Computed values

PBEsol ΔSCF on r2SCAN+rVV10 geometries run on amorphous HfO2 with a surface OH density of 6.7 nm⁻², surface O atom (bonded to 3 Hf; 3.9 Å below the adsorbate-free surface's top heavy atom) beside reacted GeCl4 (split into Cl3Ge (on O) and Cl (on Hf)), coverage 0.84 per nm² (remark: its lab check passed, but had no case like this; one small patch, and a learned potential made the glass; other products may be lower) finished: E_B(O 1s) (adsorbate-free surface E_vac = 0, calibrated to one experimental line) = 534.33 eV, O 1s BE shift from the substrate signal = -0.18 eV
PBEsol ΔSCF on r2SCAN geometries run on amorphous Al2O3 film with TiN(001) top and bottom electrodes, O atom (bonded to 3 Al at 1.73 to 1.82 Å; 2.6 Å from the defect's centre; 3.7 Å into the amorphous Al2O3 from the electrode's outer plane) at N on O's site (2.1 Å into the amorphous Al2O3 from the electrode's outer plane) in a stack (remark: atoms' shifts narrowly missed their lab check; one small model of the interface; the stack has a lower, rebuilt form; the oxide's binding energies are probably too high) finished: O 1s CEBE (zero at E_F, scale calibrated to one measured line) = 532.24 eV
RPBE ΔSCF on r2SCAN+rVV10 geometries run on clean (0001) surface of cobalt, O atom (in CO; bonded to C; one of 2 alike) of the adsorbed product of the step W(CO)5* → W(CO)4* + CO* (earlier: W(CO)6 dissociates at its bond to CO), coverage 1.19 per nm² (remark: its lab check passed, but had no case like this; the product may have lower forms) finished: binding energy of the O 1s photoemission line (zero at the Fermi level, calibrated using one measured line) = 530.73 eV
r2SCAN ΔSCF on r2SCAN+rVV10 geometries run on Ru(0001), with a quarter layer of O in hcp hollows (2×2), O atom (bonded to N) of intact adsorbed Co(CO)3(NO), coverage 0.99 per nm² (remark: its lab check passed, but had no case like this) finished: binding energy of the O 1s photoemission line (zero at the Fermi level, calibrated using one measured line) = 532.58 eV
PBEsol ΔSCF on r2SCAN+rVV10 geometries run on amorphous Ta2O5 with 4.7 OH per nm², surface O atom (bonded to Ta, and to Ti of the adsorbate; 1.0 Å below the adsorbate-free surface's top heavy atom) beside the adsorbed product of the step O-H* + O-Ti(NMe2)3* → (O)2Ti(NMe2)2* + HNMe2 (earlier: Ti(NMe2)4 binds at O-H and loses NMe2 as HNMe2), coverage 0.79 per nm² (remark: its lab check passed, but had no case like this; one small patch, and a learned potential made the glass; the surface is metastable, as it has a lower form; the product may have lower forms) finished: E_B(O 1s) (adsorbate-free surface E_vac = 0, calibrated to one experimental line) = 534.57 eV, O 1s BE shift from the substrate signal = -0.77 eV
r2SCAN ΔSCF on r2SCAN+rVV10 geometries run on bare (010)-oriented β-Ga2O3 surface, O atom (bonded to H and C; donating an H bond to O) of intact adsorbed acetylacetone (enol), coverage 0.73 per nm² (remark: its lab check passed, but had no case like this; the surface is metastable, as it has a lower form; at best metastable, as a reacted form is lower; a bond of the surface opens) finished: E_B(O 1s) (adsorbate-free surface E_vac = 0, calibrated to one experimental line) = 537.37 eV, O 1s BE shift from the substrate signal = 1.03 eV, initial-state contribution to the O 1s core-level shift relative to the substrate peak = -0.32 eV, relaxation contribution to the O 1s chemical shift with respect to the substrate peak = 1.35 eV
RPBE ΔSCF on r2SCAN+rVV10 geometries run on W(110)-(2×1) with 0.5 ML of O in threefold hollow sites, surface O atom (bonded to 2 W, and to Mo of the adsorbate; 0.4 Å above the adsorbate-free surface's top heavy atom) beside reacted MoF6 (split into F5Mo (on O and W) and F (on W)), coverage 0.88 per nm² (remark: its lab check passed, but had no case like this; other products may be lower) finished: binding energy of the O 1s photoemission line (zero at the Fermi level, calibrated using one measured line) = 530.98 eV
PBEsol ΔSCF on r2SCAN+rVV10 geometries run on hydroxylated α-Al2O3(0001) surface with 15.3 bridging OH groups per nm², surface O atom (bonded to H and 2 Al, and to Co of the adsorbate; donating an H bond to O; 0.1 Å above the adsorbate-free surface's top heavy atom; one of 2 alike) beside the adsorbed product of the step O-H* + CoCp2 → O-Co(C5H5)* + CpH, coverage 0.73 per nm² (remark: its lab check passed, but had no case like this; the program warned about the relaxation's electronic state; the product may have lower forms) finished: E_B(O 1s) (adsorbate-free surface E_vac = 0, calibrated to one experimental line) = 535.55 eV, O 1s BE shift from the substrate signal = 1.21 eV
r2SCAN ΔSCF on r2SCAN+rVV10 geometries run on adsorbate-free (100) surface of Si0.5Ge0.5 with p(2×2)-ordered tilted dimers, O atom (bonded to H and O) of intact adsorbed H2O2, coverage 0.82 per nm² (remark: one random arrangement of the alloy; at best metastable, as a reacted form is lower; less sure, as electrons probably drifted into a level that the hole pulls down) finished: E_B(O 1s) (adsorbate-free surface E_vac = 0, calibrated to one experimental line) = 537.30 eV
r2SCAN ΔSCF on r2SCAN+rVV10 geometries run on OH-terminated α-cristobalite SiO2(101) bearing 4.9 single Si–OH groups per square nanometer, O atom (in C3H9O5Si; bonded to O and C) of the adsorbed product of the step O-SiMe(OMe)2* + O3 → O-Si(OMe)2(OOOMe)* (earlier: SiMe(OMe)3 binds at O-H and loses OMe as MeOH), coverage 0.61 per nm² (remark: its lab check passed, but had no case like this; the product may have lower forms; less sure, as electrons probably drifted into a level that the hole pulls down) finished: E_B(O 1s) (adsorbate-free surface E_vac = 0, calibrated to one experimental line) = 540.01 eV, O 1s BE shift from the substrate signal = 2.04 eV, relaxation contribution to the O 1s chemical shift with respect to the substrate peak = -0.09 eV
HSE06 ΔSCF on r2SCAN+rVV10 geometries run on surface-hydroxylated m-ZrO2(-111) (4.5 OH_br/nm²), surface O atom (bonded to H and Zr, and to Mg of the adsorbate; 0.5 Å above the adsorbate-free surface's top heavy atom) beside intact adsorbed MgCp2, coverage 0.75 per nm² (remark: its lab check passed, but had no case like this; partly dissociated, with a bond stretched by over 18%; a bond of the surface opens) finished: E_B(O 1s) (adsorbate-free surface E_vac = 0, calibrated to one experimental line) = 536.06 eV, O 1s BE shift from the substrate signal = 1.42 eV
PBEsol ΔSCF on r2SCAN geometries run on orthorhombic-phase Hf0.5Zr0.5O2 with TiN(111) top and bottom electrodes and 5.6 O atoms added per nm², O atom (bonded to 2 Ti at 2.02 Å and 2 Zr at 2.08 to 2.80 Å; 2.3 Å from the defect's centre; 1.4 Å outside the electrode's outer plane that the polarization points away from) at interstitial F (2.1 Å into the orthorhombic Hf0.5Zr0.5O2 from the electrode's outer plane that the polarization points away from) in a stack (remark: atoms' shifts narrowly missed their lab check; one small model of the interface; the oxide has a head-to-head domain wall; the oxide's binding energies are probably too high) finished: O 1s CEBE (zero at E_F, scale calibrated to one measured line) = 530.53 eV
r2SCAN ΔSCF on r2SCAN+rVV10 geometries run on bare (111) surface of cubic bixbyite In2O3, surface O atom (bonded to 3 In, and to Mo of the adsorbate; 0.3 Å below the adsorbate-free surface's top heavy atom) beside intact adsorbed MoO2Cl2, coverage 0.56 per nm² (remark: its lab check passed, but had no case like this; at best metastable, as a reacted form is lower) finished: E_B(O 1s) (adsorbate-free surface E_vac = 0, calibrated to one experimental line) = 536.01 eV, O 1s BE shift from the substrate signal = 1.07 eV, initial-state contribution to the O 1s core-level shift relative to the substrate peak = 0.95 eV, relaxation contribution to the O 1s chemical shift with respect to the substrate peak = 0.12 eV
PBEsol ΔSCF on r2SCAN+rVV10 geometries run on Ir(111) with a quarter monolayer of O adsorbed at fcc hollows in a (2×2) pattern, surface O atom (bonded to Ir, and to Nb of the adsorbate; 0.9 Å above the adsorbate-free surface's top heavy atom) beside reacted NbCl5 (split into Cl4Nb (on Ir and O) and Cl (on Ir)), coverage 0.98 per nm² (remark: its lab check passed, but had no case like this; other products may be lower) finished: binding energy of the O 1s photoemission line (zero at the Fermi level, calibrated using one measured line) = 530.11 eV
HSE06 ΔSCF on r2SCAN+rVV10 geometries run on hydroxyl-covered wurtzite-type ZnO(0001) bearing 5.6 bridge-bonded OH groups per square nanometer, surface O atom (bonded to H and Zn, and to Si of the adsorbate; donating an H bond to O; 0.5 Å above the adsorbate-free surface's top heavy atom) beside reacted SiH2I2 (split into SiH2 (on O) and 2 × I (on Zn)), coverage 0.92 per nm² (remark: its lab check passed, but had no case like this; the slab has an unscreened polarization field; the slab's own field lowers the top's lines by roughly 0.2 eV against the substrate's; other products may be lower) finished: E_B(O 1s) (adsorbate-free surface E_vac = 0, calibrated to one experimental line) = 535.47 eV, O 1s BE shift from the substrate signal = 2.36 eV
r2SCAN ΔSCF on r2SCAN+rVV10 geometries run on clean hexagonal La2O3(0001), O atom (in C5H7O2; bonded to C, and to 2 La of the surface) of reacted acetylacetone (enol) (split into C5H7O2 (on La) and H (on O)), coverage 0.83 per nm² (remark: its lab check passed, but had no case like this; other products may be lower; a little less sure, as it converged slowly) finished: E_B(O 1s) (adsorbate-free surface E_vac = 0, calibrated to one experimental line) = 536.14 eV
r2SCAN ΔSCF run on monoclinic HfO2(001) sandwiched between Ti3AlC(001) electrodes, O atom (bonded to 1 Al at 1.90 Å and 2 Hf at 2.00 to 2.12 Å; 2.7 Å from the defect's centre; 1.9 Å into the monoclinic HfO2(001) from the electrode's outer plane) at a Ti vacancy (in the electrode's outer plane) in a stack (remark: atoms' shifts narrowly missed their lab check; one small model of the interface; atoms move off their sites; the stack's own moments are left out; the oxide's binding energies are probably too high) finished: O 1s CEBE (zero at E_F, scale calibrated to one measured line) = 531.30 eV
r2SCAN ΔSCF on r2SCAN+rVV10 geometries run on Si(111) slab with every first-layer Si terminated by a single OH, surface O atom (bonded to H and Si, and to Hf of the adsorbate; level with the adsorbate-free surface's top heavy atom; one of 2 alike) beside intact adsorbed HfCl4, coverage 0.87 per nm² (remark: its lab check passed, but had no case like this; an idealized termination) finished: E_B(O 1s) (adsorbate-free surface E_vac = 0, calibrated to one experimental line) = 537.15 eV
PBEsol ΔSCF on r2SCAN+rVV10 geometries run on clean GaN(10-10) surface, O atom (bonded to C; O-C 1.17 Å; one of 3 alike) of intact adsorbed W(CO)6, coverage 1.01 per nm² (remark: its lab check passed, but had no case like this; at best metastable, as a reacted form is lower) finished: E_B(O 1s) (adsorbate-free surface E_vac = 0, calibrated to one experimental line) = 538.48 eV
HSE06 ΔSCF on r2SCAN+rVV10 geometries run on clean MgO(100) surface, surface O atom (bonded to 5 Mg, and to Si of the adsorbate; 0.2 Å above the adsorbate-free surface's top heavy atom) beside intact adsorbed SiH2(NHtBu)2, coverage 0.71 per nm² (remark: its lab check passed, but had no case like this) finished: E_B(O 1s) (adsorbate-free surface E_vac = 0, calibrated to one experimental line) = 535.08 eV, O 1s BE shift from the substrate signal = 1.38 eV
r2SCAN ΔSCF on r2SCAN+rVV10 geometries run on bare Rh(111), O atom (bonded to C and Ti, and to Rh of the surface; one of 3 alike) of intact adsorbed Ti(OMe)4, coverage 1.01 per nm² (remark: its lab check passed, but had no case like this) finished: binding energy of the O 1s photoemission line (zero at the Fermi level, calibrated using one measured line) = 530.78 eV
PBEsol ΔSCF on r2SCAN+rVV10 geometries run on clean (110) surface of tantalum, O atom (bonded to 3 Ta of the surface; one of 3 alike) of reacted O3 (split into 3 × O (on Ta)), coverage 0.81 per nm² (remark: other products may be lower) finished: binding energy of the O 1s photoemission line (zero at the Fermi level, calibrated using one measured line) = 530.75 eV
RPBE ΔSCF on r2SCAN+rVV10 geometries run on Mo(110), with half a layer of O in threefold hollows (2×1), O atom (in C12H10Co2O6; bonded to C, and to 2 Mo of the surface) of reacted dicobalt hexacarbonyl tert-butylacetylene (rearranged), coverage 0.55 per nm² (remark: its lab check passed, but had no case like this; other products may be lower) finished: binding energy of the O 1s photoemission line (zero at the Fermi level, calibrated using one measured line) = 531.53 eV
r2SCAN ΔSCF on r2SCAN+rVV10 geometries run on hydroxylated rutile SnO2(110), 4.7 OH_t and 4.7 OH_b per nm², surface O atom (bonded to H and Sn, and to Ti of the adsorbate; 0.1 Å above the adsorbate-free surface's top heavy atom) beside the adsorbed product of the step O-H* + TiCl4 → O-TiCl3* + HCl, coverage 0.78 per nm² (remark: its lab check passed, but had no case like this; the product may have lower forms) finished: E_B(O 1s) (adsorbate-free surface E_vac = 0, calibrated to one experimental line) = 536.91 eV, O 1s BE shift from the substrate signal = 0.91 eV, initial-state contribution to the O 1s core-level shift relative to the substrate peak = -0.05 eV, relaxation contribution to the O 1s chemical shift with respect to the substrate peak = 0.96 eV
r2SCAN ΔSCF on r2SCAN+rVV10 geometries run on clean Cu2O(111) surface, surface O atom (bonded to 3 Cu, and to Al of the adsorbate; 0.4 Å below the adsorbate-free surface's top heavy atom) beside reacted AlMe3 (split into CH3Al (on O), CH3 (on O) and CH3CuO (with CuO from the slab, with no bond to the surface)), coverage 0.81 per nm² (remark: its lab check passed, but had no case like this; another termination may be more stable; the surface is metastable, as it has a lower form; includes a rearrangement of the slab; other products may be lower) finished: E_B(O 1s) (adsorbate-free surface E_vac = 0, calibrated to one experimental line) = 535.73 eV, O 1s BE shift from the substrate signal = 0.00 eV, initial-state contribution to the O 1s core-level shift relative to the substrate peak = -0.44 eV, relaxation contribution to the O 1s chemical shift with respect to the substrate peak = 0.44 eV